Calculated properties

According to HSE06, MnSeO3 (Pnma) has a computed bandgap of 4.7 eV.
According to r2SCAN, PdLi3F6 (R-3, No. 148) has a computed bandgap of 0.6 eV.
At the HSE06 level, Ba2VS3F2 (Pnma) shows a computed bandgap of 2.3 eV.
At the HSE06 level, CaGa2SnO6 (R3) shows a computed bandgap of 3.9 eV.